Computed values

formula & system & functional & remark & result \\
\hline
substitutional nitrogen impurity (N_O) in amorphous In-Ga-Zn-O of composition In:Ga:Zn = 2:1:1 & O site, host d(O–In) = 2.10, 2.17, 2.19, 2.38 Å, EF = E_CBM, μ = ½E(N2) and ½E(O2) & hybrid DFT (HSE06) & a learned potential made the glass; not checked against measurements, and a related check on crystals missed; one site in one model; includes a lasting rearrangement of the glass & defect formation energy, q = +1 5.66 eV \\
Cu(CH3NC(CH3)NCH2) adsorbed on Al-terminated θ-CuAl2(001) & - & r²SCAN+rVV10//rev-vdW-DF2 & the same calculation in rev-vdW-DF2 missed its lab check; some starts fell apart, so it may be short-lived & formation energy relative to Cu(s), CH4(g), NH3(g) and H2(g) 4.02 eV \\
near-interfacial V_O in an amorphous HfO2/InGaZn4O7 bilayer, both layers amorphous & d = 5.1 Å from interface 2 into a-InGaZn4O7, first shell 2 Ga / 2 Zn, EF = EV (a-InGaZn4O7), μ ref. O2 molecule & HISS & one site in one model; the defect moves or rebonds away from this site; a lower structure may be missing; not checked against measurements & formation energy (q = +2) -2.92 eV \\
Al(CH3) adsorbate on the NiAl(110) slab with mixed Al–Ni termination and a pre-existing Al adlayer of 12.8 atoms/nm² & slab area 0.94 × 10⁻¹⁴ cm² per cell & optB88-vdW//rev-vdW-DF2 & the same calculation in rev-vdW-DF2 missed its lab check on clean surfaces & E_form (ref. Al(s), CH4(g), H2(g)) -0.01 eV; E_ads − E_ads(clean surface), positive if weaker 0.37 eV \\
molecular O2 interstitial defect in a-InGaZnO4 & site next to a void, relaxing at q = 0 to triplet O2 with no O–metal bonds, Fermi level at the CBM, referenced to gas-phase O2 & hybrid DFT (HSE06) & a learned potential made the glass; not checked against measurements, and a related check on crystals missed; without dispersion; one site in one model & defect formation energy, q = 0 0.24 eV \\
SiH2* on Co/Si-terminated CoSi(100) & - & rev-vdW-DF2 & this method missed its lab check & formation energy relative to SiH4(g) and H2(g) -0.95 eV \\
NHN/Mo(110) & - & rev-vdW-DF2 & this method missed its lab check & formation energy relative to NH3(g) and H2(g) -0.25 eV \\
Ni(CH3NC(CH3)NCH2) adsorbate on NiSi(111) with mixed Ni/Si termination & - & optB88-vdW//rev-vdW-DF2 & the same calculation in rev-vdW-DF2 missed its lab check & formation energy relative to Ni(s), CH4(g), NH3(g) and H2(g) 2.03 eV \\
nitrogen substituting for oxygen in amorphous indium gallium oxide with In:Ga = 2:1 & at an O site with original bond lengths of 1.87 and 1.92 Å (Ga–O) and 2.24 Å (In–O), EF at the CBM, relative to ½N2 and ½O2 & HSE06 (relaxed in HSE06) & a learned potential made the glass; not checked against measurements, and a related check on crystals missed; one site in one model; may include the glass's own relaxation & defect formation energy, q = +1 4.59 eV; defect formation energy, q = 0 4.88 eV; defect formation energy, q = -1 3.95 eV \\
c-CCH(O)CH2CH2CCHCH2CH/Rh(211) & - & rev-vdW-DF2 & this method missed its lab check & reaction energy to form it from the gases H2O, CH4 and H2 6.88 eV \\
CH3C adsorbed on N/Ti-terminated TiN(100) & - & r²SCAN+rVV10//rev-vdW-DF2 & the same calculation in rev-vdW-DF2 missed its lab check & formation energy relative to CH4(g) and H2(g) 3.13 eV \\
interstitial O2 in a-InGaZnO with In:Ga:Zn = 10:1:1 & average over void-adjacent sites, EF = EC, referenced to gas-phase O2 & DFT (r2SCAN) & a learned potential made the glass; not checked against measurements, and a related check on crystals missed; without dispersion & defect formation energy, q = 0 0.77 eV; defect formation energy, q = -1 0.61 eV; defect formation energy, q = -2 0.42 eV \\
(O2)_i in a-GaZnO (Ga:Zn = 1:1) & adjacent to a void, where the 0 charge state is a spin-triplet O2 molecule with one O coordinated to Zn at 2.46 Å and the other to no cation, EF at the conduction band edge, with respect to gaseous O2 & DFT (r2SCAN) & a learned potential made the glass; not checked against measurements, and a related check on crystals missed; without dispersion; one site in one model & defect formation energy, q = 0 0.40 eV; defect formation energy, q = -1 0.04 eV; defect formation energy, q = -2 -0.72 eV \\
SiH2I* on the Si-terminated hexagonal MoSi2(10-11) surface & - & optB88-vdW//rev-vdW-DF2 & the same calculation in rev-vdW-DF2 missed its lab check; the surface itself rearranges; some starts fell apart, so it may be short-lived & reaction energy to form it from the gases SiH4, HI and H2 -1.67 eV \\
CH3CNCH3* on Al/Rh-terminated RhAl(110) & - & r²SCAN+rVV10//rev-vdW-DF2 & the same calculation in rev-vdW-DF2 missed its lab check & reaction energy to form it from the gases CH4, NH3 and H2 2.60 eV \\
Ti(cyclo[CCHCHCHCH])(CH3)2Cp adsorbed on Si-terminated C54-TiSi2(111) & - & optB88-vdW//rev-vdW-DF2 & the same calculation in rev-vdW-DF2 missed its lab check & E_form (ref. Ti(s), CH4(g), H2(g)) 10.51 eV \\
SiHN(C(CH3)(NCH3))(CH3)/Ir(111) & - & rev-vdW-DF2 & this method missed its lab check & E_f (vs. CH4(g), NH3(g), SiH4(g), H2(g)) 0.84 eV \\
CH3NH adsorbed on Hf/N-terminated HfN(100) & - & RPBE//rev-vdW-DF2 & the same calculation in rev-vdW-DF2 missed its lab check; the program warned about an electronic state & reaction energy to form it from the gases CH4, NH3 and H2 0.57 eV \\
BO/Ru(10-15) & - & r²SCAN+rVV10//rev-vdW-DF2 & the same calculation in rev-vdW-DF2 missed its lab check & reaction energy to form it from the gases BH3, H2O and H2 -3.25 eV \\
F on O's site in amorphous In-Ga-Zn oxide (In:Ga:Zn = 1:3:2) & at an O site originally bonded to Ga at 1.84 Å, Zn at 1.89 Å, In at 2.16 Å, Fermi level at the conduction band minimum, against ½F2 and ½O2 & DD-PBE0 & a learned potential made the glass; not checked against measurements; one site in one model; may include the glass's own relaxation; the ion has left its site, so it's more like an interstitial near a neutral vacancy & defect formation energy, q = -1 -0.31 eV \\
CHCHCH* on Al/Ir-terminated IrAl(110) & - & optB88-vdW//rev-vdW-DF2 & the same calculation in rev-vdW-DF2 missed its lab check & formation energy relative to CH4(g) and H2(g) 3.02 eV \\
ring fragment cyclo[C(CH2CH3)(SiCl)CHCHCHCH] adsorbed on the Si-terminated NiSi2(111) facet & - & rev-vdW-DF2 & this method missed its lab check & E_f (vs. CH4(g), SiH4(g), HCl(g), H2(g)) 5.09 eV \\
atomic hydrogen adsorbed on the Si-terminated (111) surface of CoSi2 with 7.2 preadsorbed iodine atoms per nm² & slab area 1.12 × 10⁻¹⁴ cm² per cell & optB88-vdW//rev-vdW-DF2 & the same calculation in rev-vdW-DF2 missed its lab check on clean surfaces & H2(g)-referenced formation energy -0.20 eV; E_ads − E_ads(clean surface), positive if weaker 0.11 eV \\
fluorine substituting for oxygen in amorphous indium zinc oxide with In:Zn = 1:5 & at an O site with original Zn–O bonds of 2.00 and 2.11 Å and In–O bonds of 2.15 and 2.21 Å, EF at the CBM, referenced to ½F2 and ½O2 & hybrid DFT (HSE06) & a learned potential made the glass; not checked against measurements; one site in one model; in a larger cell the conduction band may take its electrons & defect formation energy, q = -1 0.07 eV \\
O vacancy holding one H in amorphous In-Ga oxide (In:Ga = 1:5) & averaged over sites, EF = CBM, ½O2 and ½H2 references & HSE06 (relaxed in HSE06) & a learned potential made the glass; not checked against measurements & defect formation energy, q = +1 3.84 eV \\
interstitial F in amorphous In-Zn-O with an In/Zn atomic ratio of 1/3 & site of a threefold-coordinated fluoride anion at charge -1, F–Zn distances of 2.04, 2.09 and 2.26 Å, Fermi energy at the conduction band edge, with respect to ½F2 & HISS & a learned potential made the glass; not checked against measurements; one site in one model & defect formation energy, q = -1 -3.58 eV \\
interstitial O2 in a-InGaZnO with In:Ga:Zn = 3:2:1 & site next to a void, relaxing at q = 0 to triplet O2 with no O–metal bonds, Fermi level at the CBM, referenced to gas-phase O2 & HSE06 (relaxed in HSE06) & a learned potential made the glass; not checked against measurements, and a related check on crystals missed; without dispersion; one site in one model & defect formation energy, q = 0 1.49 eV; defect formation energy, q = -1 0.83 eV; defect formation energy, q = -2 0.39 eV \\
near-interface V_N, SiO2 on the polar faces of GaN & 5.9 Å into the GaN from interface 2, the N face, (000-1), of GaN against SiO2, at a site bonded to 4 Ga, Fermi level at the VBM of GaN, against N2 molecules & HISS & one site in one model; not converged with the cell's size; an unsure charge correction; not checked against measurements & formation energy (q = +3) -0.88 eV \\
interstitial Cl in amorphous Ga-Zn-O with an Ga/Zn atomic ratio of 2/1 & relative to ½Cl2 with EF at the conduction band minimum, for a site whose q = -1 configuration is chloride, Cl bridging Ga at 2.26 Å and Zn at 2.55 Å & HISS & a learned potential made the glass; not checked against measurements; one site in one model; includes a lasting rearrangement of the glass & defect formation energy, q = -1 -0.76 eV \\
interstitial Cl in amorphous In-Zn-O with an In/Zn atomic ratio of 1/2 & at a site where it rests at charge -1 as a chloride ion, with Cl bonded to Zn at 2.26 Å, Zn at 2.63 Å, Zn at 2.83 Å, In at 2.87 Å, Fermi level at the conduction band minimum, against ½Cl2 & DFT (r2SCAN) & a learned potential made the glass; not checked against measurements; one site in one model & defect formation energy, q = -1 -0.49 eV \\
Sc(CH3CH(CH2)CH3)Br2 adsorbed on Al/Sc-terminated Al3Sc(111) & - & RPBE//rev-vdW-DF2 & the same calculation in rev-vdW-DF2 missed its lab check & formation energy relative to Sc(s), HBr(g), CH4(g) and H2(g) -1.16 eV \\
HfO2/Si(001) interface with a nearby oxygen vacancy & 5.3 Å into the amorphous HfO2 from interface 1, the upper (001) face of Si against HfO2, at a site bonded to 3 Hf, Fermi level at the VBM of Si, against O2 molecules & DFT (r2SCAN) & one site in one model; the defect moves or rebonds away from this site; not converged with the cell's size; a lower structure may be missing; not checked against measurements & formation energy (q = +2) 3.01 eV \\